r2SCAN molecular dynamics run on reconstructed F-terminated amorphous SiO2, one impact of a neutral 25 eV H atom, 0 K slab, normal-incidence trajectory whose line lies 0.56 Å from F 1.4 Å under the top and 0.92 Å from Si 2.3 Å under the top (remark: not checked against measurements; one trajectory, not a mean; a learned potential made the glass) finished: kinetic energy of the reflected H = 10.77 eV, share of its energy that the reflected H keeps = 43.1 %, exit angle of the reflected H (from the normal) = 53 degrees, scattering angle of the reflected H (from its incident direction) = 127 degrees
DD-r2SCAN run on cubic BAs (space group F-43m), Cr on B's site, net spin 2 μB at charge +1 and 3 μB at charge 0 (remark: may be a broken-symmetry spin state) finished: transition level above valence band (+1/0) = 0.38 eV, transition level below conduction band (+1/0) = 1.50 eV
HISS run on V_N + 2H defect close to the Si2N2O/Si(001) interface, 0.2 angstroms inside the silicon from interface 1 (remark: one site in one model; the defect moves or rebonds away from this site; the passivant doesn't stay bonded at the defect; not checked against measurements) finished: passivation reaction energy (negative if exothermic) exchanging atoms with H2 molecules (Fermi level at mid-gap of Si) = -0.68 eV
hybrid DFT (HSE06) run on Cl on O's site in amorphous Ga-Zn oxide (Ga:Zn = 2:1), mean over 3 sites with 2 Ga + 1 Zn around the replaced O (remark: a learned potential made the glass; not checked against measurements) finished: reaction energy of filling the O vacancy (negative if favourable) (from ½Cl2, charge 0 when empty and +1 when filled, Fermi level at the conduction band minimum) = -1.37 eV
DD-r2SCAN + one-dimensional multiphonon theory with HSE06 coupling run on 4H-SiC (space group P63mc), N at the C position neighboring O at the C position, h and k C sites, moment 0 μB for q = +1 and 1 μB for q = 0, metastable structure for q = +1 (remark: one charge is never the lowest (negative U); the carrier changes its orbital on the way; from an extrapolated curve; other routes probably dominate; such values missed their lab check badly, and real capture can be far faster) finished: direct multiphonon capture cross-section at 300 K (electron capture at charge +1) = 4.6e-14 cm²
transition-state theory on rev-vdW-DF2//r2SCAN+rVV10 run on Co(0001) with 1.2 F per nm² on its terrace, etch step *CoF + *F → CoF2(g) (the Co is an adatom, and takes F from the terrace), 0.84 nm² cell (remark: not checked against measurements; the products lie above the transition state) finished: log10 of the rate constant of crossing the barrier in s⁻¹ (from the start of the path, 25 °C) = 6.3, log10 of the rate constant of crossing the barrier in s⁻¹ (from the start of the path, 250 °C) = 9.1, log10 of the rate constant of crossing the barrier in s⁻¹ (from the start of the path, 600 °C) = 10.7
PBE0-D3(BJ)//ωB97X-D3(BJ) run on the gas-phase abstraction Rh(Me-amd)(CO)2 + NH2 → Rh(CH3NC(CH2)NCH3)(CO)2 + NH3, Me-amd: N,N'-dimethylacetamidinate (remark: the same calculation in ωB97M-V missed its lab check on activation energies) finished: activation enthalpy at 298 K (from separated reactants, doublet path) = 12.2 kJ/mol
RPBE//r2SCAN+rVV10 run on HfF4(-111), reaction Hf* + 4 F* + SiH4(g) → Hf vacancy + HfHF3(g) + SiH3F(g) at a top Hf atom (originally bonded to 6 F), 1.78 nm² cell (remark: r2SCAN+rVV10 missed its lab check on which materials etch) finished: overall reaction energy per atom removed = 2.17 eV
HSE06 on r2SCAN geometries run on In-Zn-O in the amorphous phase (In:Zn at. ratio 5:1), In atom (neighbours O at 2.11, 2.19, 2.24, 2.39 and 2.45 Å; H at 1.77 Å; nearest metal In at 3.30 Å; 1.77 Å from the defect) at an O vacancy holding two H (charge 0; as two H on metals; the missing O was bonded to 2 In and 1 Zn; nearest metals Zn at 1.9 Å, In at 2.2 Å, In at 2.4 Å, Zn at 3.2 Å and In at 3.4 Å) (remark: such values missed their lab check, which had only other elements; a learned potential made the glass; the structure isn't a minimum in HSE06) finished: quadrupole coupling C_Q of ¹¹⁵In = -421 MHz, field-gradient asymmetry η = 0.15
hybrid DFT (HSE06) run on β-Ga2O3 (space group C2/m), Sb on Ga's site, charge +1, spin 1/2, on the Ga site with 6 O at a mean 2.00 Å, about Cs symmetry, nucleus: Ga with 4 O at 1.82 to 1.86 Å, 3.37 Å from the atom with the most spin, mean of 2 alike (remark: this charge is never the stable one) finished: quadrupole coupling eQVzz/h of ⁶⁹Ga = 17.1 MHz, field-gradient asymmetry η = 0.20, net spin on the atom (in its Voronoi cell) = 0.005 electrons, net s spin on the atom (in its PAW sphere) = 0.002 electrons, net p spin on the atom (in its PAW sphere) = 0.002 electrons, net d spin on the atom (in its PAW sphere) = 0.001 electrons
harmonic transition-state theory on RPBE//rev-vdW-DF2 run on the reaction Ru(EtCp)2* → Ru(cyclo[C(CHCH3)CHCHCHCH])(EtCp)* + H* on Al-terminated RuAl(100) precovered with 13.6 H per nm², 1.61 nm² cell (remark: may be too fast, as any rise to the separated fragments isn't counted) finished: log10 of the forward rate constant in s⁻¹ (200 °C) = -0.4, log10 of the forward rate constant in s⁻¹ (300 °C) = 1.8, log10 of the forward rate constant in s⁻¹ (400 °C) = 3.4
r2SCAN + one-dimensional multiphonon theory with HSE06 coupling run on baddeleyite (ZrO2), Se at the O position, on O bonded to 3 Zr at 2.09 Å on average, magnetization 0 μB per cell at charge +4 and 1 μB per cell at charge +3, not the lowest-energy form at charge +4 (remark: it has rearranged away from the named sites; one charge is never the lowest (negative U); the host also self-traps holes; the repulsion is overstated; such values missed their lab check badly, and real capture can be far faster) finished: direct multiphonon capture cross-section at 300 K (hole capture at charge +3) = 1.2e-22 cm²
DFT (r2SCAN) run on In-Zn-O in the amorphous phase (In:Zn at. ratio 2:1), O atom (bonded to 2 In and 1 Zn; 3.02 Å from the defect) at an O vacancy holding one H (charge +1; as H on metal; the missing O was bonded to 3 In and 1 Zn; nearest metals In at 2.1 Å, In at 2.2 Å, In at 2.5 Å, Zn at 2.7 Å and In at 3.6 Å) (remark: such values missed their lab check; a learned potential made the glass; includes a lasting rearrangement of the glass) finished: quadrupole coupling C_Q of ¹⁷O = 4.85 MHz, field-gradient asymmetry η = 0.46
HSE06 ΔSCF run on non-crystalline Al2O3 on the (-201) plane of beta-phase Ga2O3, Ga atom (bonded to 5 O at 1.83 to 2.17 Å; 3.6 Å from the defect's centre; 0.2 Å into the β-Ga2O3 from the interface) at interstitial H (charge +1; 0.5 Å into the amorphous Al2O3 from the interface) in a stack (remark: atoms' shifts narrowly missed their lab check; one small model of the interface; the glass has partly ordered) finished: core-level Ga 2p binding-energy shift (relative to the same atom without the defect) = 0.33 eV
r2SCAN on HSE06 geometries run on AlN, Ga at the Al position neighboring O at the N position, charge 0, spin 1/2, about Cs symmetry, nucleus: N with 3 Al at 1.86 to 1.88 Å and 1 Ga at 1.97 Å, 1.97 Å from the atom with the most spin (remark: this charge is never the stable one; in a test radical the isotropic part was over 25% off the all-electron value) finished: isotropic ¹⁴N hyperfine coupling a = 43.5 MHz, axial ¹⁴N hyperfine coupling b (A∥ = a + 2b) = 4.59 MHz
DFT-PBEsol run on single Mo adatom on Cu(111) with Co in a quarter of its top layer (remark: functionals disagree on its spin; the added element's arrangement is assumed) finished: distance to the nearest Co atom (at its lowest site) = 2.02 Å, height above the clean surface's outermost atom (at its lowest site) = 1.62 Å, Bader charge (at its lowest site) = 0.43 e, magnitude of its Hirshfeld spin moment (at its lowest site) = 1.75 μB
HSE06-D3(BJ)//r2SCAN+rVV10 run on Ge(110), with one F on each top Ge atom, etch step (*Ge)(*GeF)2GeF + HCl(g) → (*Ge)(*GeF)GeClF + *GeHF (HCl breaking the Ge-Ge chain bond), 1.36 nm² cell (remark: not checked against measurements; other bonds change too) finished: reaction energy (from the separated reactants to the product, at the best site found) = 0.44 eV
TASK on r2SCAN+rVV10 geometries run on 2H-MoS2 (P63/mmc) substitutionally doped with iron to 7.7×10²⁰ cm⁻³ (4.17% of the molybdenum sites), bulk van der Waals crystal, ordered neutral dopants, lattice fixed at undoped-host r2SCAN+rVV10 values, mm2 (C2v) site, without spin-orbit coupling (remark: not checked against measurements; another form is close in energy, and other methods may prefer it) finished: shift on doping of the lowest level into which the conduction band edge splits (minority spin) = -0.131 eV, spectral weight of the lowest level into which the conduction band edge splits (minority spin) = 15 %, shift on doping of the second-lowest level into which the conduction band edge splits (minority spin) = -0.017 eV, spectral weight of the second-lowest level into which the conduction band edge splits (minority spin) = 29 %, shift on doping of the third-lowest level into which the conduction band edge splits (minority spin) = 0.041 eV, spectral weight of the third-lowest level into which the conduction band edge splits (minority spin) = 30 %
DFT-PBEsol run on SrZrO3-based perovskite alloy with 1 Ta on the Zr sublattice and 1 N on the O sublattice per 8 formula units, lowest-energy configuration found, zero stress, space group P1, pseudocubic axes a ≤ b ≤ c, single-domain response at 0 K and constant strain (remark: the same calculation in r2SCAN+rVV10 missed its lab check; the cell is polar, so this may be a frozen ferroelectric's response) finished: lowest principal static permittivity = 37.2, middle principal static permittivity = 41.1, highest principal static permittivity = 46.3
DFT (r2SCAN) run on zinc interstitial in amorphous Zr2Al2O7, charge 0 e, most stable site in each amorphous cell, cell-averaged (remark: not checked against measurements; a learned potential made the glass; charge or spin leaves the guest in some cells) finished: solution energy (against bulk Zn) = 2.04 eV, solution energy (against a free Zn atom) = 0.56 eV
r2SCAN with semicore states run on amorphous indium gallium zinc oxide with an atomic ratio of In:Ga:Zn = 3:2:1, O atom (bonded to 1 In and 2 Ga at 1.90 to 2.07 Å), non-defective cell, melt-quench realization 3 (remark: such values missed their lab check; a learned potential made the glass) finished: quadrupole coupling C_Q of ¹⁷O = 4.16 MHz
HISS run on F on O's site in amorphous Ga-Zn oxide (Ga:Zn = 1:5) (remark: a learned potential made the glass; not checked against measurements) finished: standard deviation over sites of the reaction energy of filling the O vacancy (from ½F2, charge 0 when empty and +1 when filled, Fermi level at the conduction band minimum) = 0.35 eV
binary-encounter-Bethe (BEB) theory on G0W0 levels//ωB97X-D3(BJ) run on gaseous TaCl4, name: tantalum tetrachloride (remark: not checked against measurements) finished: total electron-impact ionization cross section at 8 eV = 0.0433 Å², total electron-impact ionization cross section at 10 eV = 0.264 Å², total electron-impact ionization cross section at 12 eV = 0.463 Å², total electron-impact ionization cross section at 15 eV = 2.59 Å², total electron-impact ionization cross section at 20 eV = 7.22 Å², total electron-impact ionization cross section at 30 eV = 13.0 Å²
rev-vdW-DF2 run on pristine α-Al2O3(1-102), ordered monolayer of the phosphonic acid C18H39O3P (R-PO(OH)2 → RPO3H* + H*, R = octadecyl, H* on a surface anion), molecules packed at 2.74 per nm², 2 to a cell (remark: protons moved, so the layer isn't quite the equation's product) finished: number of gauche bonds in the tails = 0 per cell, mean number of bonds to the surface = 2 per molecule, mean bond length from the molecule's O to the surface's Al = 1.83 Å